Relaxed structures from a DFT study of O on P's site at the P core of the 30° Shockley partial in InP (F-43m)

They can include metastable forms and reference structures, such as a clean host or a free molecule. Learned potentials proposed many of the starting structures, and made any amorphous part.

The defect in the dipole's cell (In288OP287, charge +1), relaxed in r2SCAN:
576
Lattice="22.3452 -20.4671 0.9988 21.172 20.4671 -0.9253 0 0 16.707" pbc="T T T"
P 13.01 9.797 -0.415
In 27.55 7.218 -0.252
In 15.439 10.635 -0.28
In 29.912 10.644 -0.329
P 17.893 6.392 -0.238
P 25.143 6.375 -0.196
In 20.314 7.229 -0.197
P 20.286 9.784 -0.207
P 27.517 9.779 -0.249
In 22.7 10.629 -0.198
P 15.471 13.195 -0.249
P 22.705 13.188 -0.152
In 17.894 14.043 -0.167
In 25.109 14.037 -0.188
P 17.971 16.6 -0.069
P 25.149 16.599 -0.086
In 20.391 17.468 -0.043
In 27.998 -2.977 0.225
In 13.594 -3.027 0.27
P 32.979 -3.737 0.364
In 11.177 -6.541 0.494
In 32.952 -6.316 0.477
P 11.23 -3.985 0.484
P 8.742 -7.271 0.639
In 6.37 -3.023 0.742
In 35.419 -2.925 0.851
O 10.384 -0.588 0.931
P 6.554 -0.452 0.948
In 4.149 0.452 1.03
P 42.974 -0.442 1.117
In 40.575 0.425 1.178
P 35.625 -0.395 1.288
P 4.426 2.997 1.262
In 6.854 3.873 1.291
P 6.924 6.415 1.421
In 35.928 3.884 1.524
P 35.971 6.436 1.563
In 9.367 7.215 1.599
P 11.82 2.871 1.671
P 33.523 3.127 1.692
P 14.222 6.351 1.746
In 31.146 7.282 1.708
P 31.131 9.832 1.741
In 11.799 10.679 1.655
In 14.263 3.787 1.814
P 28.761 6.385 1.83
In 16.652 7.21 1.84
P 16.646 9.771 1.818
In 26.311 10.617 1.848
In 12.157 0.339 1.87
P 19.175 2.973 1.936
In 28.825 3.823 1.887
P 21.52 6.374 1.898
In 23.934 7.218 1.892
P 23.902 9.777 1.887
In 19.067 10.623 1.88
P 19.09 13.184 1.924
P 26.297 13.181 1.894
In 21.503 14.039 1.945
P 31.266 -0.451 1.975
P 26.425 2.969 1.952
In 21.592 3.819 1.958
P 21.567 16.599 2.044
In 23.97 17.47 2.021
P 16.93 -0.43 2.146
P 24.171 -0.441 2.095
In 19.338 0.425 2.111
In 26.574 0.414 2.062
P 21.929 -3.838 2.244
P 19.536 -17.483 2.305
In 21.94 -16.618 2.258
P 22.009 -14.061 2.339
In 24.421 -13.206 2.342
P 19.587 -7.239 2.346
In 21.998 -6.392 2.327
P 29.234 -3.836 2.347
In 17.115 -2.982 2.275
In 24.343 -2.991 2.256
In 33.511 0.659 2.335
In 17.201 -13.197 2.401
P 17.205 -10.642 2.426
P 24.447 -10.649 2.367
In 19.612 -9.795 2.372
In 26.866 -9.799 2.41
P 26.858 -7.243 2.374
In 14.763 -6.417 2.439
P 14.72 -3.858 2.386
In 31.654 -2.948 2.388
In 29.28 -6.391 2.451
P 31.731 -10.68 2.552
In 12.375 -9.824 2.568
P 12.358 -7.264 2.612
P 34.166 -7.215 2.594
In 9.98 -3.437 2.562
In 7.525 -6.467 2.742
In 36.601 -6.397 2.827
P 7.532 -3.875 2.822
P 36.662 -3.838 2.922
In 39.108 -3.008 3.025
P 2.998 -0.436 3.121
In 7.396 0.586 3.074
P 39.378 -0.46 3.247
In 0.596 0.437 3.17
In 36.984 0.373 3.357
P 8.109 2.979 3.401
P 37.101 2.958 3.576
In 10.62 3.71 3.748
P 10.576 6.292 3.711
In 34.774 7.264 3.668
In 32.38 3.983 3.808
P 32.344 6.513 3.8
In 12.997 7.206 3.819
P 13.003 9.779 3.762
In 29.921 10.638 3.843
P 15.493 2.954 3.94
P 17.873 6.36 3.939
In 27.553 7.227 3.92
P 27.519 9.786 3.928
In 15.429 10.632 3.896
P 15.455 13.196 3.927
P 30.035 2.967 3.962
In 17.932 3.802 4.005
In 25.214 3.817 4.032
P 25.147 6.375 3.977
In 20.296 7.21 3.98
P 20.277 9.769 3.969
In 22.692 10.619 3.98
P 22.703 13.181 4.025
In 17.879 14.039 4.014
In 25.108 14.03 4.002
In 30.123 0.387 4.102
P 22.809 2.968 4.052
P 17.945 16.597 4.121
P 25.159 16.595 4.088
In 20.362 17.465 4.141
P 13.066 -0.465 4.203
P 27.731 -0.451 4.187
P 20.573 -0.441 4.181
In 15.563 0.404 4.152
In 22.969 0.417 4.172
P 23.135 -17.474 4.346
In 20.723 -2.992 4.327
In 18.319 -16.631 4.402
In 25.549 -16.607 4.351
P 25.63 -14.053 4.436
In 20.797 -13.209 4.432
P 23.21 -7.243 4.424
In 18.384 -6.397 4.437
P 18.319 -3.843 4.359
P 25.565 -3.845 4.364
In 13.488 -2.99 4.441
In 27.985 -2.992 4.409
P 18.391 -14.068 4.477
In 28.047 -13.193 4.501
P 20.815 -10.65 4.459
P 28.091 -10.636 4.512
In 16.005 -9.808 4.526
In 23.228 -9.799 4.452
P 15.981 -7.254 4.51
In 25.629 -6.399 4.452
P 32.993 -3.726 4.538
P 13.602 -10.656 4.625
In 30.521 -9.79 4.62
P 30.536 -7.219 4.559
In 11.13 -6.428 4.708
In 32.956 -6.309 4.653
P 8.73 -7.269 4.819
P 11.089 -3.817 4.77
In 6.389 -3.036 4.975
In 35.459 -2.968 5.022
In 33.597 0.652 5.133
P 6.609 -0.472 5.192
In 4.176 0.442 5.23
P 42.895 -0.443 5.305
In 40.499 0.426 5.38
P 4.426 2.991 5.436
P 35.845 -0.471 5.49
In 6.856 3.85 5.508
P 6.925 6.401 5.589
In 35.954 3.891 5.682
P 35.979 6.441 5.745
In 9.366 7.208 5.774
In 11.796 10.676 5.829
P 11.836 2.878 5.916
P 33.566 3.103 5.865
P 14.224 6.356 5.931
In 31.138 7.288 5.908
P 31.128 9.834 5.924
In 14.273 3.794 6.016
In 28.813 3.826 6.029
P 28.754 6.387 6.003
In 16.654 7.213 6.016
P 16.645 9.773 5.991
In 26.303 10.605 6.026
P 19.175 2.969 6.105
P 26.415 2.968 6.124
In 21.592 3.813 6.13
P 21.518 6.368 6.071
In 23.931 7.21 6.065
P 23.895 9.767 6.064
In 19.067 10.62 6.055
P 19.089 13.179 6.097
P 26.291 13.162 6.077
In 21.5 14.036 6.12
P 16.913 -0.439 6.203
P 31.47 -0.381 6.177
In 19.324 0.419 6.223
P 21.561 16.595 6.212
In 23.963 17.464 6.196
P 24.145 -0.447 6.283
In 26.536 0.414 6.261
In 21.92 -16.613 6.438
P 21.926 -3.841 6.43
In 17.099 -2.986 6.428
In 24.339 -2.995 6.437
P 19.515 -17.482 6.482
P 22.001 -14.057 6.516
In 24.412 -13.196 6.522
P 24.447 -10.64 6.543
P 19.585 -7.239 6.531
In 21.996 -6.395 6.509
P 14.707 -3.859 6.507
P 29.261 -3.813 6.52
In 12.062 0.375 6.477
In 17.208 -13.194 6.578
P 17.206 -10.64 6.61
In 19.614 -9.795 6.553
In 26.867 -9.789 6.591
P 26.867 -7.231 6.552
In 14.768 -6.417 6.594
In 29.292 -6.374 6.626
In 31.684 -2.904 6.564
P 31.73 -10.687 6.723
In 12.38 -9.851 6.715
P 12.377 -7.3 6.73
P 34.163 -7.218 6.769
In 7.518 -6.477 6.932
In 36.596 -6.402 7.016
P 7.511 -3.925 7.042
In 9.895 -3.11 6.963
P 36.649 -3.845 7.13
In 39.086 -2.993 7.216
P 2.958 -0.44 7.276
In 0.572 0.441 7.318
In 7.658 0.482 7.345
P 39.32 -0.442 7.473
In 36.924 0.453 7.612
P 8.085 2.99 7.602
P 9.907 -0.629 7.744
P 37.1 3.008 7.768
In 34.764 7.268 7.849
In 10.567 3.756 7.936
P 10.576 6.329 7.894
P 13.006 9.793 7.938
In 32.365 3.898 7.957
P 32.353 6.453 7.968
In 12.999 7.224 7.998
In 29.907 10.629 8.025
P 15.553 2.974 8.119
P 29.998 3 8.128
P 17.892 6.386 8.115
In 27.546 7.209 8.101
P 20.282 9.779 8.146
P 27.512 9.768 8.105
In 15.436 10.633 8.074
P 15.467 13.193 8.104
In 30.178 0.452 8.207
P 22.805 2.965 8.229
In 17.968 3.836 8.181
In 25.214 3.813 8.211
P 25.139 6.369 8.156
In 20.313 7.224 8.156
In 22.695 10.622 8.156
P 22.696 13.18 8.202
In 17.89 14.041 8.188
In 25.1 14.026 8.176
P 20.516 -0.434 8.348
P 27.783 -0.434 8.333
In 15.848 0.438 8.332
P 17.963 16.599 8.288
P 25.126 16.584 8.269
In 20.382 17.468 8.32
P 13.507 -0.488 8.398
In 22.927 0.411 8.351
P 23.129 -17.472 8.516
In 25.544 -16.6 8.524
P 18.293 -3.834 8.53
P 25.577 -3.835 8.539
In 20.701 -2.984 8.5
In 18.33 -16.62 8.589
P 25.628 -14.048 8.607
In 20.799 -13.205 8.614
P 20.82 -10.647 8.637
In 23.232 -9.796 8.632
P 23.217 -7.24 8.601
In 18.368 -6.391 8.614
In 25.635 -6.39 8.627
In 13.549 -3.039 8.621
In 27.998 -2.978 8.578
P 18.394 -14.06 8.658
In 28.053 -13.205 8.677
P 28.091 -10.645 8.687
In 15.989 -9.801 8.702
P 15.961 -7.243 8.689
P 30.532 -7.224 8.734
P 32.979 -3.737 8.717
P 13.581 -10.641 8.811
In 30.52 -9.795 8.793
In 32.952 -6.316 8.83
In 11.174 -6.578 8.854
P 11.23 -4.059 8.86
P 8.737 -7.293 8.995
In 6.335 -3.009 9.138
In 35.42 -2.925 9.206
P 6.382 -0.448 9.315
In 4.053 0.481 9.405
P 42.955 -0.442 9.496
In 40.561 0.425 9.544
P 35.629 -0.394 9.644
P 4.406 3.014 9.615
In 6.854 3.852 9.685
P 6.922 6.404 9.778
In 35.928 3.883 9.881
P 35.97 6.436 9.923
P 9.978 -0.636 9.989
P 11.899 2.931 10.048
P 33.523 3.127 10.048
In 9.361 7.221 9.957
In 11.798 10.682 10.008
P 14.248 6.39 10.102
In 31.145 7.279 10.062
P 31.131 9.827 10.095
In 14.312 3.836 10.176
In 28.824 3.821 10.241
P 28.76 6.383 10.184
In 16.674 7.234 10.194
In 23.937 7.22 10.245
P 16.657 9.79 10.172
P 23.904 9.778 10.24
In 19.077 10.634 10.234
In 26.312 10.62 10.201
P 26.308 13.178 10.244
P 31.266 -0.451 10.329
P 19.185 2.977 10.287
P 26.423 2.968 10.304
In 21.599 3.822 10.309
P 21.525 6.377 10.25
P 19.095 13.192 10.279
In 21.508 14.044 10.301
P 24.166 -0.44 10.439
In 12.259 0.416 10.414
In 19.35 0.427 10.449
In 26.57 0.414 10.412
P 21.571 16.603 10.401
In 23.977 17.472 10.383
P 16.95 -0.43 10.478
In 21.929 -16.614 10.618
P 21.926 -3.836 10.595
In 17.108 -2.982 10.624
In 24.34 -2.99 10.608
P 19.527 -17.483 10.662
P 22.005 -14.058 10.695
In 24.417 -13.202 10.703
P 24.446 -10.646 10.723
In 19.612 -9.795 10.726
P 19.585 -7.238 10.699
P 26.857 -7.24 10.729
In 21.997 -6.391 10.681
P 14.716 -3.855 10.73
P 29.234 -3.835 10.7
In 31.654 -2.948 10.742
In 33.513 0.659 10.69
In 17.201 -13.197 10.756
P 17.204 -10.641 10.78
In 26.865 -9.796 10.766
In 14.758 -6.412 10.788
In 29.281 -6.39 10.803
In 9.971 -3.101 10.84
P 31.729 -10.675 10.903
In 12.377 -9.831 10.927
P 34.166 -7.212 10.947
P 12.365 -7.28 10.969
In 7.533 -6.439 11.09
In 36.601 -6.395 11.181
P 7.57 -3.885 11.159
In 7.842 0.433 11.218
P 36.662 -3.837 11.278
In 39.108 -3.007 11.384
P 2.987 -0.438 11.513
In 0.595 0.439 11.549
P 39.377 -0.46 11.617
In 36.984 0.373 11.718
P 8.148 2.941 11.74
P 37.101 2.958 11.934
In 34.772 7.269 12.028
In 10.61 3.749 12.079
P 10.589 6.327 12.062
P 13.011 9.798 12.115
In 32.379 3.985 12.163
P 32.344 6.515 12.156
In 13.008 7.228 12.172
In 29.925 10.652 12.194
P 15.539 2.979 12.296
P 30.034 2.968 12.317
P 17.894 6.381 12.293
P 25.15 6.379 12.331
In 20.314 7.227 12.334
In 27.555 7.232 12.274
P 20.291 9.785 12.322
P 27.524 9.791 12.28
In 15.437 10.645 12.25
In 22.705 10.634 12.332
P 15.461 13.206 12.282
In 25.13 14.051 12.345
P 22.813 2.972 12.407
In 17.965 3.826 12.361
In 25.216 3.821 12.386
P 22.722 13.195 12.377
In 17.886 14.046 12.369
P 25.206 16.615 12.434
P 20.582 -0.436 12.527
P 27.727 -0.45 12.539
In 15.695 0.435 12.534
In 22.976 0.42 12.522
In 30.12 0.388 12.454
P 17.953 16.603 12.478
In 20.373 17.467 12.499
P 13.272 -0.443 12.608
P 23.133 -17.47 12.701
In 25.548 -16.603 12.71
P 18.319 -3.841 12.708
P 25.562 -3.842 12.717
In 20.722 -2.987 12.679
In 18.318 -16.629 12.76
P 18.39 -14.066 12.833
P 25.63 -14.049 12.793
In 20.796 -13.208 12.79
P 20.814 -10.648 12.814
In 23.228 -9.797 12.808
P 23.209 -7.24 12.778
In 18.382 -6.396 12.79
In 25.628 -6.396 12.805
In 13.489 -2.993 12.795
In 27.983 -2.991 12.762
In 28.051 -13.193 12.856
P 28.092 -10.635 12.865
In 16.004 -9.805 12.878
P 15.979 -7.253 12.86
P 30.535 -7.215 12.912
P 32.993 -3.725 12.892
P 13.6 -10.65 12.989
In 30.521 -9.785 12.972
In 11.12 -6.369 13.024
In 32.956 -6.306 13.006
P 11.077 -3.783 13.034
P 8.738 -7.259 13.165
In 6.445 -2.989 13.287
In 35.458 -2.968 13.377
P 6.794 -0.433 13.433
In 4.339 0.434 13.53
In 33.594 0.653 13.488
P 42.908 -0.442 13.684
In 40.51 0.428 13.747
P 35.84 -0.471 13.848
P 4.455 2.989 13.775
In 6.885 3.833 13.813
P 6.937 6.392 13.934
In 35.952 3.893 14.038
P 35.978 6.443 14.101
In 9.367 7.224 14.119
P 11.866 2.918 14.235
P 33.565 3.104 14.22
In 11.8 10.683 14.183
P 14.241 6.379 14.281
In 31.139 7.297 14.262
P 16.656 9.788 14.345
P 31.128 9.845 14.277
In 14.29 3.819 14.352
In 28.814 3.83 14.383
P 21.527 6.379 14.428
P 28.757 6.392 14.357
In 16.668 7.23 14.367
In 23.939 7.221 14.42
P 23.905 9.778 14.417
In 19.078 10.632 14.408
In 26.312 10.62 14.377
P 19.102 13.191 14.45
P 26.307 13.179 14.426
P 31.466 -0.38 14.53
P 19.189 2.978 14.466
P 26.416 2.971 14.479
In 21.603 3.824 14.488
In 21.515 14.046 14.469
In 24 17.475 14.531
P 16.983 -0.436 14.587
P 24.144 -0.443 14.639
In 19.376 0.428 14.592
In 26.536 0.416 14.616
P 21.59 16.606 14.564
In 12.124 0.402 14.738
P 19.519 -17.48 14.839
In 21.926 -16.615 14.795
P 21.925 -3.837 14.783
In 17.109 -2.987 14.783
In 24.338 -2.992 14.791
P 22.003 -14.058 14.873
In 17.208 -13.192 14.933
In 24.415 -13.197 14.879
P 24.449 -10.641 14.899
In 19.613 -9.793 14.907
In 26.868 -9.788 14.944
P 19.583 -7.237 14.884
P 26.867 -7.23 14.905
In 14.769 -6.42 14.947
In 21.995 -6.392 14.863
P 14.717 -3.868 14.858
P 29.26 -3.812 14.874
In 31.682 -2.904 14.918
P 17.206 -10.637 14.964
In 29.292 -6.373 14.98
P 31.732 -10.673 15.077
In 12.373 -9.817 15.071
P 12.36 -7.259 15.066
P 34.165 -7.212 15.124
In 9.944 -3.028 15.225
In 7.533 -6.449 15.271
In 36.599 -6.398 15.371
P 7.563 -3.897 15.366
P 36.651 -3.842 15.484
In 39.089 -2.992 15.569
P 3.066 -0.431 15.591
In 7.833 0.481 15.639
In 0.65 0.435 15.667
P 39.317 -0.442 15.828
P 8.099 3.008 15.935
P 10.101 -0.592 16.048
In 36.923 0.453 15.966
P 37.103 3.008 16.121
In 10.566 3.772 16.243
P 10.581 6.342 16.237
In 34.761 7.277 16.2
In 32.365 3.901 16.31
P 32.353 6.457 16.321
In 13.003 7.228 16.346
P 15.549 2.982 16.469
P 29.998 3.002 16.482
In 17.966 3.842 16.536
In 30.177 0.453 16.561
P 22.809 2.968 16.588
In 25.217 3.818 16.567
P 13.565 -0.495 16.684
P 20.53 -0.432 16.725
P 27.782 -0.433 16.688
In 22.937 0.414 16.716
In 15.889 0.455 16.692
P 23.151 -17.475 16.867
In 18.332 -16.62 16.943
In 25.569 -16.615 16.864
P 18.298 -3.835 16.888
P 25.577 -3.835 16.892
In 20.706 -2.983 16.858
P 18.395 -14.06 17.011
P 25.638 -14.059 16.959
In 20.8 -13.205 16.967
In 28.06 -13.208 17.014
P 20.821 -10.647 16.991
P 28.094 -10.647 17.038
In 23.233 -9.795 16.985
P 15.96 -7.243 17.044
P 23.217 -7.239 16.954
In 18.369 -6.392 16.97
In 25.635 -6.39 16.981
In 15.99 -9.801 17.057
In 30.521 -9.794 17.148
P 30.532 -7.223 17.09
P 13.577 -10.629 17.159
